## zinc zirconium nitride (ZnZrN2) in I41/amd
HSE06 results
theoretical energy gap: 1.7 eV